Relaxed structures from a DFT study of Cu on Zn's site next to N on O's site in ZnO (P63mc)

They can include metastable forms, forms that only their symmetry keeps from distorting, and reference structures, such as a clean host or a free molecule. Many lattices were held, and may come from another functional. Learned potentials proposed many of the starting structures, and made any amorphous part.

A supercell with the defect (1 Cu, 1 N, 69 O and 69 Zn atoms, charge +3, net moment 1 μB), relaxed in HSE06:
140
Lattice="0 11.2078 -5.2115 8.0885 -8.4059 -5.2115 -8.0885 -8.4059 -5.2115" pbc="T T T"
O 0.01 -9.363 -13.674
O 0.007 -3.722 -13.675
Zn -3.23 -1.868 -13.055
Zn -1.612 -4.664 -13.045
Zn -0.018 -1.827 -13.018
Zn 3.253 -1.83 -13.01
Zn -0.226 -7.62 -12.94
Zn 1.631 -4.379 -12.922
O -0.005 -13.02 -11.064
O -1.602 -10.248 -11.059
O 0.021 -7.474 -11.051
O -3.209 -7.439 -11.078
O -1.582 -4.674 -11.075
O -3.225 -1.853 -11.064
O 1.618 -10.265 -11.031
O 3.254 -7.487 -10.998
O 1.629 -4.676 -11.035
O 0.001 -1.871 -11.044
O 3.222 -1.891 -11.039
O -1.638 0.925 -11.045
O 1.613 0.902 -11.041
O 4.811 0.905 -11.039
Zn -3.197 -3.775 -10.462
Zn -0.035 -14.849 -10.433
Zn -1.623 -12.111 -10.422
Zn 1.628 -12.138 -10.415
Zn 0.012 -9.349 -10.38
Zn -1.6 -6.521 -10.41
Zn 1.63 -6.542 -10.407
Zn 0 -3.728 -10.397
Zn 3.244 -3.727 -10.351
Zn 1.623 -0.952 -10.387
Zn 4.832 -0.957 -10.401
Zn -1.6 -0.944 -10.403
Zn 0.042 1.861 -10.437
Zn 3.21 1.865 -10.427
Zn 6.383 1.857 -10.441
Zn -4.863 -1.322 -10.293
Zn -2.922 2.076 -10.279
N -5.935 1.574 -9.628
O -4.809 -6.499 -8.502
O -6.466 -3.724 -8.473
O -3.219 -3.746 -8.49
O 6.462 -3.739 -8.45
O -6.365 1.814 -8.48
O 0.014 1.872 -8.463
O 6.483 1.87 -8.471
O -4.83 4.679 -8.457
O -1.642 4.651 -8.465
O 1.613 4.669 -8.456
O 4.87 4.676 -8.453
O 1.619 -12.159 -8.442
O -1.629 -12.124 -8.443
O -3.239 -9.318 -8.446
O -0.009 -9.346 -8.419
O 3.215 -9.346 -8.408
O -1.601 -6.544 -8.449
O 1.62 -6.543 -8.447
O 4.845 -6.536 -8.404
O 0.005 -3.733 -8.435
O 3.236 -3.718 -8.384
O -4.829 -0.984 -8.421
O -1.615 -0.934 -8.433
O 1.627 -0.933 -8.4
O 4.846 -0.934 -8.413
O -3.189 1.87 -8.408
O 3.232 1.883 -8.448
Zn -1.626 -10.269 -7.82
Zn 1.607 -10.295 -7.802
Zn 4.828 -10.28 -7.801
Zn 0.011 -7.475 -7.81
Zn 3.228 -7.477 -7.799
Zn -3.227 -7.443 -7.843
Zn -1.61 -4.68 -7.835
Zn 1.615 -4.683 -7.82
Zn 4.858 -4.672 -7.8
Zn -4.842 -4.642 -7.835
Zn -6.492 -1.897 -7.767
Zn -3.167 -1.942 -7.784
Zn 0.01 -1.876 -7.807
Zn 3.234 -1.859 -7.75
Zn 6.452 -1.899 -7.824
Zn -1.526 0.913 -7.784
Zn 1.629 0.948 -7.822
Zn 4.825 0.946 -7.843
Zn -0.006 3.744 -7.847
Zn -3.235 3.765 -7.753
Zn 3.238 3.754 -7.849
Zn -1.638 6.513 -7.815
Zn 1.6 6.521 -7.848
Zn -4.514 0.73 -7.639
O -3.245 -7.455 -5.858
O -6.456 -7.301 -5.947
O -1.637 -4.655 -5.865
O -4.847 -4.644 -5.861
O -0.028 3.745 -5.871
O 3.24 3.776 -5.867
O 1.602 6.538 -5.859
O -0.126 9.247 -5.943
Cu -7.004 -9.024 -5.835
O -0.017 -7.482 -5.834
O 3.239 -7.476 -5.825
O 6.506 -7.487 -5.836
O 1.608 -4.688 -5.845
O 4.871 -4.674 -5.823
O -3.254 -1.862 -5.836
O -0.024 -1.863 -5.818
O -1.635 0.939 -5.833
O 1.615 0.969 -5.829
O -3.258 3.729 -5.805
O -1.643 6.524 -5.841
O 3.22 -1.851 -5.713
Zn -0.007 -3.754 -5.254
Zn 3.23 -3.797 -5.261
Zn 1.552 -0.884 -5.257
Zn 4.901 -0.883 -5.262
Zn 3.261 1.905 -5.269
Zn 1.614 -6.555 -5.219
Zn -4.827 -6.486 -5.214
Zn -1.593 -6.486 -5.223
Zn 4.861 -6.549 -5.223
Zn -3.237 -3.728 -5.203
Zn -1.652 -0.924 -5.215
Zn -0.026 1.894 -5.236
Zn 1.585 4.62 -5.236
Zn -1.632 4.666 -5.208
Zn -0.026 7.426 -5.221
Zn -4.862 -0.966 -5.146
Zn -3.218 1.884 -5.144
O -0.017 -3.79 -3.275
O -0.032 1.904 -3.263
O -3.23 -3.732 -3.234
O 3.222 -3.74 -3.229
O -1.666 -0.917 -3.245
O 1.553 -0.893 -3.161
Zn 3.206 -1.85 -3.132
Zn 1.635 1.071 -2.754
Zn -0.108 -1.946 -2.749
Zn -1.619 0.942 -2.609
Zn -0.003 3.764 -2.615
